Compound & Space group & Method & Bulk modulus [GPa] \\
\hline
BaAu$_{2}$SbAs & P2$_{1}$/m & r2SCAN+rVV10 & 78 \\